Calculated properties

According to r2SCAN meta-GGA, Au₃CoTi₈ (P4/mmm, No. 123) has a 3d orbital population per Ti atom (occupied states) of 2.9, an occupied Ti 3d band centre relative to E_F of -1.43 eV, a 3d orbital population per Co atom (occupied states) of 7.8, an occupied Co 3d band centre relative to E_F of -2.43 eV, a 5d orbital population per Au atom (occupied states) of 9.6 and an occupied Au 5d band centre relative to E_F of -5.37 eV.

At the r2SCAN meta-GGA level, Hf8Al (I4/mmm) shows a 5d orbital population per Hf atom (occupied states) of 3.0, an occupied Hf 5d band centre relative to E_F of -1.61 eV, a 3p orbital population per Al atom (occupied states) of 2.5 and an occupied Al 3p band centre relative to E_F of -2.39 eV.

At the r2SCAN+rVV10 level, CuAg₂KTe₂ (C2/m, No. 12) shows a 5s orbital population per Te atom (occupied states) of 1.8, a VBM-referenced center of mass of the occupied Te 5s partial DOS of -11.61 eV, a 5p orbital population per Te atom (occupied states) of 4.9 and a VBM-referenced center of mass of the occupied Te 5p partial DOS of -2.95 eV.

At the r2SCAN+rVV10 level, NpSc₂Rb₂S₆ (C2/m, No. 12) shows a 3p orbital population per S atom (occupied states) of 4.8 and a VBM-referenced center of mass of the occupied S 3p partial DOS of -2.03 eV.

At the r2SCAN meta-GGA level, Al₃RhSc₂ (R3̄m, No. 166) shows a 3d orbital population per Sc atom (occupied states) of 1.8, an occupied Sc 3d band centre relative to E_F of -1.69 eV, a 4d orbital population per Rh atom (occupied states) of 8.5, an occupied Rh 4d band centre relative to E_F of -2.81 eV, a 3p orbital population per Al atom (occupied states) of 2.5 and an occupied Al 3p band centre relative to E_F of -3.20 eV.

According to r2SCAN meta-GGA, MoPt6Au (P4/mmm) has a 4d orbital population per Mo atom (occupied states) of 5.0, an occupied Mo 4d band centre relative to E_F of -3.66 eV, a 5d orbital population per Pt atom (occupied states) of 8.9, an occupied Pt 5d band centre relative to E_F of -3.59 eV, a 5d orbital population per Au atom (occupied states) of 9.7 and an occupied Au 5d band centre relative to E_F of -4.35 eV.

According to r2SCAN meta-GGA, ScNi2Sb2 (P4/nmm) has a 3d orbital population per Sc atom (occupied states) of 1.9, an occupied Sc 3d band centre relative to E_F of -2.10 eV, a 3d orbital population per Ni atom (occupied states) of 9.0, an occupied Ni 3d band centre relative to E_F of -2.12 eV, a 5s orbital population per Sb atom (occupied states) of 1.6 and an occupied Sb 5s band centre relative to E_F of -10.33 eV.

According to r2SCAN meta-GGA, BiZnF6 (P-31c) has a 2p orbital population per F atom (occupied states) of 5.6 and an occupied F 2p band centre relative to E_F of -3.59 eV.

According to r2SCAN meta-GGA, CuMnHf₂ (P4/mmm, No. 123) has a 5d orbital population per Hf atom (occupied states) of 3.2, an occupied Hf 5d band centre relative to E_F of -2.17 eV, a 3d orbital population per Mn atom (occupied states) of 5.7, an occupied Mn 3d band centre relative to E_F of -2.52 eV, a 3d orbital population per Cu atom (occupied states) of 9.6 and an occupied Cu 3d band centre relative to E_F of -3.55 eV.

According to r2SCAN+U+rVV10, VTiKBr₆ (C2/c, No. 15) has a 3p orbital population per K atom (occupied states) of 6.0, a VBM-referenced center of mass of the occupied K 3p partial DOS of -13.35 eV, a 3d orbital population per Ti atom (occupied states) of 2.4, a VBM-referenced center of mass of the occupied Ti 3d partial DOS of -2.55 eV, a 3d orbital population per V atom (occupied states) of 3.7 and a VBM-referenced center of mass of the occupied V 3d partial DOS of -0.79 eV.

According to r2SCAN meta-GGA, ZrLi₂Rb₂S₄ (C2/m, No. 12) has a 4p orbital population per Rb atom (occupied states) of 6.0, a VBM-referenced center of mass of the occupied Rb 4p partial DOS of -10.44 eV, a 4d orbital population per Zr atom (occupied states) of 2.5, a 3p orbital population per S atom (occupied states) of 5.1 and a VBM-referenced center of mass of the occupied S 3p partial DOS of -1.61 eV.

According to r2SCAN meta-GGA, SnRu₂Sc (P4/mmm, No. 123) has a 5p orbital population per Sn atom (occupied states) of 2.6 and an occupied Sn 5p band centre relative to E_F of -3.74 eV.

At the r2SCAN meta-GGA level, Ti₁₂Bi₁₃La₃O₄₈ (P1, No. 1) shows a 5d orbital population per La atom (occupied states) of 1.1, a VBM-referenced center of mass of the occupied La 5d partial DOS of -2.86 eV, a 4f orbital population per La atom (occupied states) of 0.2, a VBM-referenced center of mass of the occupied La 4f partial DOS of -1.83 eV, a 6s orbital population per Bi atom (occupied states) of 1.8 and a VBM-referenced center of mass of the occupied Bi 6s partial DOS of -8.08 eV.

At the r2SCAN meta-GGA level, PtRh₈ (I4/mmm, No. 139) shows a 4d orbital population per Rh atom (occupied states) of 8.1, an occupied Rh 4d band centre relative to E_F of -3.12 eV, a 5d orbital population per Pt atom (occupied states) of 8.8 and an occupied Pt 5d band centre relative to E_F of -4.00 eV.

According to r2SCAN meta-GGA, InZnZr (Cmmm, No. 65) has a 4d orbital population per Zr atom (occupied states) of 3.4, an occupied Zr 4d band centre relative to E_F of -1.64 eV, a 3d orbital population per Zn atom (occupied states) of 9.9, an occupied Zn 3d band centre relative to E_F of -7.22 eV, a 5s orbital population per In atom (occupied states) of 1.2 and an occupied In 5s band centre relative to E_F of -5.91 eV.

At the r2SCAN+rVV10 level, SnK₄SiS₆ (P1, No. 1) shows a 3p orbital population per S atom (occupied states) of 4.9 and a VBM-referenced center of mass of the occupied S 3p partial DOS of -1.45 eV.

According to r2SCAN meta-GGA, K2NaLaF6 (P21/c) has a 3p orbital population per K atom (occupied states) of 6.0, a VBM-referenced center of mass of the occupied K 3p partial DOS of -9.53 eV, a 5d orbital population per La atom (occupied states) of 1.0, a VBM-referenced center of mass of the occupied La 5d partial DOS of -1.27 eV, a 4f orbital population per La atom (occupied states) of 0.2 and a VBM-referenced center of mass of the occupied La 4f partial DOS of -0.50 eV.

At the r2SCAN meta-GGA level, ZnMo₆Si (Pm3̄, No. 200) shows a 4d orbital population per Mo atom (occupied states) of 5.3, an occupied Mo 4d band centre relative to E_F of -2.77 eV, a 3d orbital population per Zn atom (occupied states) of 9.9, an occupied Zn 3d band centre relative to E_F of -7.31 eV, a 3p orbital population per Si atom (occupied states) of 2.8 and an occupied Si 3p band centre relative to E_F of -4.21 eV.

According to r2SCAN+rVV10, Tl₂Rb₃CsBr₆ (C2/m, No. 12) has a 5p orbital population per Cs atom (occupied states) of 6.0, a VBM-referenced center of mass of the occupied Cs 5p partial DOS of -6.72 eV, a 4p orbital population per Rb atom (occupied states) of 6.0, a VBM-referenced center of mass of the occupied Rb 4p partial DOS of -9.33 eV, a 6s orbital population per Tl atom (occupied states) of 2.0 and a VBM-referenced center of mass of the occupied Tl 6s partial DOS of -3.22 eV.

At the r2SCAN+U level, TaMnBa₂O₆ (I4/mmm, No. 139) shows a 5p orbital population per Ba atom (occupied states) of 5.9, a VBM-referenced center of mass of the occupied Ba 5p partial DOS of -11.05 eV, a 3d orbital population per Mn atom (occupied states) of 4.9, a VBM-referenced center of mass of the occupied Mn 3d partial DOS of -3.86 eV, a 5d orbital population per Ta atom (occupied states) of 2.4 and a VBM-referenced center of mass of the occupied Ta 5d partial DOS of -4.21 eV.

At the r2SCAN meta-GGA level, Ag₄Sc₅Si₆ (Immm, No. 71) shows a 3d orbital population per Sc atom (occupied states) of 1.9, an occupied Sc 3d band centre relative to E_F of -2.24 eV, a 4d orbital population per Ag atom (occupied states) of 9.7, an occupied Ag 4d band centre relative to E_F of -6.12 eV, a 3p orbital population per Si atom (occupied states) of 3.3 and an occupied Si 3p band centre relative to E_F of -3.60 eV.

At the r2SCAN+U level, CoP₃O₉ (P2₁2₁2₁, No. 19) shows a 3d orbital population per Co atom (occupied states) of 6.7, a VBM-referenced center of mass of the occupied Co 3d partial DOS of -4.65 eV, a 3p orbital population per P atom (occupied states) of 1.1, a VBM-referenced center of mass of the occupied P 3p partial DOS of -5.73 eV, a 2p orbital population per O atom (occupied states) of 5.0 and a VBM-referenced center of mass of the occupied O 2p partial DOS of -2.93 eV.

At the r2SCAN meta-GGA level, Zn₂Co (Cmcm, No. 63) shows a 3d orbital population per Co atom (occupied states) of 8.0, an occupied Co 3d band centre relative to E_F of -2.17 eV, a 3d orbital population per Zn atom (occupied states) of 10 and an occupied Zn 3d band centre relative to E_F of -7.79 eV.

According to r2SCAN+rVV10, MgSn3Te4 (P4/mmm) has a 5s orbital population per Sn atom (occupied states) of 1.9, an occupied Sn 5s band centre relative to E_F of -6.72 eV, a 5p orbital population per Sn atom (occupied states) of 2.0, a 5s orbital population per Te atom (occupied states) of 1.8, an occupied Te 5s band centre relative to E_F of -11.92 eV and a 5p orbital population per Te atom (occupied states) of 4.5.

According to r2SCAN+rVV10, BaFrPSe₄ (P2₁/m, No. 11) has a 5p orbital population per Ba atom (occupied states) of 6.0, a VBM-referenced center of mass of the occupied Ba 5p partial DOS of -12.33 eV, a 3p orbital population per P atom (occupied states) of 3.0, a 4p orbital population per Se atom (occupied states) of 4.8 and a VBM-referenced center of mass of the occupied Se 4p partial DOS of -1.84 eV.

According to r2SCAN meta-GGA, BiSn₄Pd₃Ba₂ (P4̄m2, No. 115) has a 5p orbital population per Ba atom (occupied states) of 6.0, an occupied Ba 5p band centre relative to E_F of -13.75 eV, a 4d orbital population per Pd atom (occupied states) of 9.4, an occupied Pd 4d band centre relative to E_F of -3.01 eV, a 5s orbital population per Sn atom (occupied states) of 1.6 and an occupied Sn 5s band centre relative to E_F of -7.27 eV.

At the r2SCAN meta-GGA level, TlCO₃ (R3̄, No. 148) shows a 2p orbital population per O atom (occupied states) of 4.7 and a VBM-referenced center of mass of the occupied O 2p partial DOS of -3.33 eV.

At the r2SCAN meta-GGA level, Pd₂Mg₄Y (P4₂/mnm, No. 136) shows a 4d orbital population per Y atom (occupied states) of 2.1, an occupied Y 4d band centre relative to E_F of -1.96 eV, a 4d orbital population per Pd atom (occupied states) of 9.6 and an occupied Pd 4d band centre relative to E_F of -3.29 eV.

At the r2SCAN meta-GGA level, Ga₂InPt₈ (C2/m, No. 12) shows a 4s orbital population per Ga atom (occupied states) of 1.1, an occupied Ga 4s band centre relative to E_F of -7.82 eV, a 4p orbital population per Ga atom (occupied states) of 2.2 and an occupied Ga 4p band centre relative to E_F of -4.77 eV.

According to r2SCAN+rVV10, C16H21NO2 (P21) has a 2p orbital population per C atom (occupied states) of 2.9, a VBM-referenced center of mass of the occupied C 2p partial DOS of -5.07 eV, a 1s orbital population per H atom (occupied states) of 0.7, a VBM-referenced center of mass of the occupied H 1s partial DOS of -5.33 eV, a 2p orbital population per O atom (occupied states) of 4.4 and a VBM-referenced center of mass of the occupied O 2p partial DOS of -4.62 eV.

According to r2SCAN meta-GGA, La6In2CO (Fm-3m) has a 5p orbital population per In atom (occupied states) of 2.3, an occupied In 5p band centre relative to E_F of -1.09 eV, a 2p orbital population per C atom (occupied states) of 3.0, an occupied C 2p band centre relative to E_F of -1.83 eV, a 2p orbital population per O atom (occupied states) of 4.8 and an occupied O 2p band centre relative to E_F of -4.99 eV.

At the r2SCAN meta-GGA level, Ni₁₃As₂ (P1̄, No. 2) shows a 3d orbital population per Ni atom (occupied states) of 8.8, an occupied Ni 3d band centre relative to E_F of -2.18 eV, a 4s orbital population per As atom (occupied states) of 1.7, an occupied As 4s band centre relative to E_F of -12.63 eV, a 4p orbital population per As atom (occupied states) of 3.8 and an occupied As 4p band centre relative to E_F of -5.69 eV.